Calculated properties

With DFT (PBEsol), we obtain for Pb substituting for Al in ScAlO3 [R3c] (12.5% Pb) a net spin moment of the cell of 1 μB and a largest spin moment on one atom of 0.238 μB. Calculations on a neutral Ga vacancy (V(Ga)) (site 2 of 2) in ordered Ga0.75Al0.25P [Pmm2] (32-atom cell) with PBE+D3(BJ) (remark: doubtful: the moment doesn't fit the electron count, so bands are partly filled on this k-mesh) yield a net spin moment of the cell of 1.886 μB and a largest spin moment on one atom of 0.346 μB. With optB88-vdW, we obtain for a neutral Mg vacancy (V(Mg)) in ordered Mg0.5Zn0.5O [I4_1/amd] (32-atom cell) (remark: doubtful: the moment doesn't fit the electron count, so bands are partly filled on this k-mesh) a net spin moment of the cell of 1 μB and a largest spin moment on one atom of 0.143 μB. Calculations on a S dopant on a Cl site (S(Cl)) (next to 2 Li and 4 Na) in Na4Li2MnCl8 [I4/mmm] (1 in 16) with DFT (PBE) (remark: doubtful: the moment doesn't fit the electron count, so bands are partly filled on this k-mesh) yield a net spin moment of the cell of 9.843 μB and a largest spin moment on one atom of 4.122 μB. With DFT (PBE), we obtain for a Sn dopant on an In site (Sn(In)) (4-fold site) in In2CS [P3m1] (under +1% of biaxial strain in the (0001) plane (on the ordered crystal's own axes), 5.56% Sn) (remark: doubtful) a net spin moment of the cell of 0.926 μB. With vdW-DF-C09, we obtain for N substituting for O in YAgO2 [P63/mmc] (1 in 16) a net spin moment of the cell of 1 μB and a largest spin moment on one atom of 0.521 μB. With DFT-LDA, we obtain for Te substituting for I in CsBa2PI2 [P-6m2] (1 in 8) a net spin moment of the cell of 1 μB and a largest spin moment on one atom of 0.131 μB. With r2SCAN+D3(BJ), we obtain for an Au dopant on a Cd site (Au(Cd)) in wurtzite cadmium sulfide (1 in 18) a net spin moment of the cell of 0.996 μB and a largest spin moment on one atom of 0.251 μB. With DFT (r2SCAN), we obtain for a neutral Ga vacancy (V(Ga)) (site 1 of 2) in ordered Ga0.4Al0.6P [Cm] (30-atom cell) a net spin moment of the cell of 3.001 μB and a largest spin moment on one atom of 0.302 μB. Calculations on Sb substituting for Ge in HfGeO4 [I41/a] (1 in 4) with DFT (PBE) yield a net spin moment of the cell of 0.993 μB and a largest spin moment on one atom of 0.247 μB. Calculations on a neutral Hf vacancy (V(Hf)) (4-fold site) in ordered Hf0.75Ti0.25O2 [I-42m] (24-atom cell) with DFT (PBEsol) (remark: doubtful: the moment doesn't fit the electron count, so bands are partly filled on this k-mesh) yield a net spin moment of the cell of 0.518 μB and a largest spin moment on one atom of 0.134 μB. With DFT (PBE), we obtain for a neutral Zn vacancy (V(Zn)) in ordered Mg0.5Zn0.5SnO3 [R3] (40-atom cell) a net spin moment of the cell of 2 μB and a largest spin moment on one atom of 0.241 μB. With DFT (PBE), we obtain for a Sn dopant on an In site (Sn(In)) (site 1 of 2) in ordered InGa0.5Al0.5S3 [R3] (1 in 6) (remark: doubtful) a net spin moment of the cell of 0.238 μB and a largest spin moment on one atom of 0.057 μB. With r2SCAN+D3(BJ)-ATM, we obtain for a neutral Ta interstitial (Ta(i)) in ordered Ta0.75Nb0.25NO [Cm] (36-atom cell) a net spin moment of the cell of 1 μB and a largest spin moment on one atom of 0.197 μB. Calculations on Sb substituting for Ti in HfZr2TiO8 [I-4] (1 in 4) with DFT (PBEsol) yield a net spin moment of the cell of 0.999 μB and a largest spin moment on one atom of 0.237 μB. Calculations on a neutral Br-on-Si antisite in Sr4SiIBr3 [P-43m] (36-atom cell) with revPBE (remark: doubtful) yield a net spin moment of the cell of 0.003 μB and a largest spin moment on one atom of 0.000 μB. With DFT (PBEsol), we obtain for a P dopant on a S site (P(S)) (6-fold site) in AgAlS2 (silver aluminum sulfide) [P3m1] (5.56% P) (remark: doubtful: the moment doesn't fit the electron count, so bands are partly filled on this k-mesh) a net spin moment of the cell of 0.777 μB and a largest spin moment on one atom of 0.108 μB. With PBE+D3(BJ), we obtain for a neutral F vacancy (V(F)) (site 2 of 4) in β-aluminum fluoride (24-atom cell) a net spin moment of the cell of 1 μB and a largest spin moment on one atom of 0.306 μB. Calculations on Ni substituting for Zn (site 1 of 2) in MgZn3O4 [I-42m] (1 in 12) with DFT (PBEsol) yield a net spin moment of the cell of 2.074 μB and a largest spin moment on one atom of 1.477 μB. With DFT (r2SCAN), we obtain for a neutral P vacancy (site 1 of 2) in MgSiP2O8 [Amm2] (24-atom cell) a net spin moment of the cell of 3 μB and a largest spin moment on one atom of 0.796 μB. With DFT (r2SCAN), we obtain for a K dopant on a Ba site (K(Ba)) in cubic barium fluoride (1 in 8) a net spin moment of the cell of 1 μB and a largest spin moment on one atom of 0.093 μB. With DFT (PBEsol), we obtain for a neutral Ge vacancy in GeSi2O6 [C2] (36-atom cell) a net spin moment of the cell of 4 μB and a largest spin moment on one atom of 0.671 μB. Calculations on a Ge dopant on a B site (Ge(B)) (site 2 of 2) in BN (boron nitride) [P-6m2] (1 in 18) with DFT-LDA yield a net spin moment of the cell of 1 μB and a largest spin moment on one atom of 0.437 μB. Calculations on a neutral S antisite on the Ag site (S(Ag)) in Na3AgS2 [Ibam] (24-atom cell) with DFT (PBE) yield a net spin moment of the cell of 1 μB and a largest spin moment on one atom of 0.230 μB. With DFT (r2SCAN), we obtain for a neutral O interstitial (O(i)) in Cu4O3 [I4_1/amd] (28-atom cell) (remark: doubtful) a net spin moment of the cell of 9.797 μB. With PW91, we obtain for a Mn dopant on a Si site (Mn(Si)) in ordered Ge0.875Si0.125 [P3m1] (1 in 4) (remark: doubtful: the moment doesn't fit the electron count, so bands are partly filled on this k-mesh) a net spin moment of the cell of 3.252 μB and a largest spin moment on one atom of 3.597 μB. With DFT-LDA, we obtain for neutral F in an interstitial position (F(i)) in phenacite-type germanium nitride (28-atom cell) (remark: doubtful) a net spin moment of the cell of 0.000 μB and a largest spin moment on one atom of 0.000 μB. With PBE+D3(BJ), we obtain for a Bi dopant on a Se site (Bi(Se)) (site 5 of 6) in ordered W0.75Mo0.25S0.5Se1.5 [Pm] (1 in 12) (remark: doubtful: the moment doesn't fit the electron count, so bands are partly filled on this k-mesh) a net spin moment of the cell of 0.750 μB and a largest spin moment on one atom of 0.106 μB. Calculations on a neutral Ge vacancy (V(Ge)) in Ge2CO2 [I-4m2] (25-atom cell) with PBE+D3 yield a net spin moment of the cell of 2 μB and a largest spin moment on one atom of 0.421 μB. With DFT (PBEsol), we obtain for an As dopant on a Se site (As(Se)) in ordered PbS0.5Se0.5 [Pm] (25% As) (remark: doubtful) a net spin moment of the cell of 0.000 μB and a largest spin moment on one atom of 0.000 μB. Calculations on a neutral Si vacancy (V(Si)) (next to 1 Si and 3 Sn) in ordered Sn0.375Si0.625 [P-43m] (32-atom cell) with DFT (PBE) (remark: doubtful) yield a net spin moment of the cell of 0.371 μB and a largest spin moment on one atom of 0.077 μB. With PBE+D3(BJ), we obtain for a Sb dopant on a Se site (Sb(Se)) in ordered Cd0.5Hg0.5S0.5Se0.5 [P3m1] (1 in 9) (remark: doubtful: the moment doesn't fit the electron count, so bands are partly filled on this k-mesh) a net spin moment of the cell of 0.671 μB and a largest spin moment on one atom of 0.131 μB.